Simulation summary

Formula & Space group & System & Method & Remark & Result \\
\hline
monoclinic NaCu$_{2}$H$_{2}$Se$_{2}$O$_{10}$ & C2/m, monoclinic & neutral H monovacancy, 34 atoms/cell & DFT-r2SCAN & - & total spin magnetic moment of the cell 1.001 μ_B; maximum site-projected spin moment 0.337 μ_B \\
orthorhombic cadmium orthosilicate & Fddd, orthorhombic & neutral Cd-on-Si antisite defect, 28 atoms/cell & DFT-r2SCAN & - & total spin magnetic moment of the cell 2 μ_B; maximum site-projected spin moment 0.323 μ_B \\
baddeleyite-type hafnia & - & In incorporated on the Hf sublattice, 1 out of 8 & mBEEF & - & total spin magnetic moment of the cell 1 μ_B; maximum site-projected spin moment 0.174 μ_B \\
rhombohedral americium antimonide & R$\bar{3}$m, rhombohedral & Ga incorporated on the Sb sublattice, 1 out of 14 & DFT-r2SCAN & - & total spin magnetic moment of the cell 0.000 μ_B; maximum site-projected spin moment 6.535 μ_B \\
hexagonal Cs$_{2}$Ni$_{3}$S$_{4}$ & P6$_{3}$/mmc, hexagonal & Br incorporated on the S sublattice (site 1 of 2), 1 out of 16 & DFT (LDA) & doubtful: the moment doesn't fit the electron count, so bands are partly filled on this k-mesh & total spin magnetic moment of the cell 0.875 μ_B; maximum site-projected spin moment 0.183 μ_B \\
tetragonal Sc$_{2}$TiSnN & P4/mmm, tetragonal & Fe incorporated on the Sn sublattice, with 12.5% iron & DFT-HSE06 & doubtful & total spin magnetic moment of the cell 12.06 μ_B \\
orthorhombic HfTi$_{3}$O$_{8}$ & Immm, orthorhombic & N incorporated on the O sublattice (site 2 of 3), 1 out of 32 & DFT-PBEsol & - & total spin magnetic moment of the cell 1 μ_B; maximum site-projected spin moment 0.607 μ_B \\
cubic copper(I) tetracyanoborate & P$\bar{4}$3m, cubic & Zr incorporated on the Cu sublattice, 1 out of 4 & optPBE-vdW & - & total spin magnetic moment of the cell 0.999 μ_B; maximum site-projected spin moment 0.412 μ_B \\
trigonal Ba$_{3}$CaFe$_{2}$O$_{9}$ & P$\bar{3}$m1, trigonal & neutral Ca-on-Ba antisite defect (site 1 of 2), 30 atoms/cell & DFT-r2SCAN & - & total spin magnetic moment of the cell 0.000 μ_B; maximum site-projected spin moment 2.411 μ_B \\
monoclinic NbVO$_{5}$ & C2/m, monoclinic & Mo incorporated on the Nb sublattice, 1 out of 6 & DFT-r2SCAN & - & total spin magnetic moment of the cell 1 μ_B; maximum site-projected spin moment 0.432 μ_B \\
monoclinic SrMnBi$_{2}$ & C2, monoclinic & neutral Bi monovacancy (8-fold site), 32 atoms/cell & DFT-r2SCAN & doubtful & total spin magnetic moment of the cell 0.495 μ_B; maximum site-projected spin moment 4.102 μ_B \\
ilmenite-type calcium tin oxide & - & Sc incorporated on the Sn sublattice, 1 out of 8 & r2SCAN+D3(BJ)-ATM & - & total spin magnetic moment of the cell 1 μ_B; maximum site-projected spin moment 0.154 μ_B \\
theta-Al2O3 & C2/m & Re substituting for Al (4-fold site), 1 in 12 & OFR2 & - & total spin magnetic moment of the cell 2 μ_B; maximum site-projected spin moment 1.676 μ_B \\
orthorhombic Rb$_{2}$GeAs$_{2}$ & Ibam, orthorhombic & neutral As monovacancy, 30 atoms/cell & DFT-PBEsol & - & total spin magnetic moment of the cell 1 μ_B; maximum site-projected spin moment 0.120 μ_B \\
tetragonal Zn$_{3}$SSe$_{2}$ & I$\bar{4}$m2, tetragonal & As incorporated on the Se sublattice, 1 out of 10 & WC & doubtful: the moment doesn't fit the electron count, so bands are partly filled on this k-mesh & total spin magnetic moment of the cell 0.843 μ_B; maximum site-projected spin moment 0.132 μ_B \\
monoclinic GeNO$_{2}$ & Pm, monoclinic & As incorporated on the Ge sublattice (site 2 of 2), 1 out of 8 & rVV10 & - & total spin magnetic moment of the cell 1 μ_B; maximum site-projected spin moment 0.182 μ_B \\